Computed values

crystal, space group, method, magnetization M [μB per atom]
tetragonal Br5ClCs2Ir, I4mm, LDA, 0.10
orthorhombic Al5CoCu2NiRu, Amm2, LDA, 0.00